Computed values

We ran r²SCAN on r²SCAN+rVV10 geometries on a free-standing (111) film of 5 cation layers cut from polar orthorhombic (Pca21) Hf0.5Zr0.5O2 (polar axis c, Hf and Zr in alternate planes, with 1 × (O²⁻ added on the positive face and O²⁻ taken off on the negative face) per 45 Å² cell) (remark: not checked against measurements; includes the effect of the field from its faces' net charge) and found that its surface excess energy per unit area relative to the parent crystal, averaged over both sides is 1.434 J m⁻², its energy difference E − Em (m: bulk monoclinic P21/c phase) is 460.7 meV per cation and its formation energy per surface charge pair, referenced to the bare film (negative values are favorable) is 0.113 eV.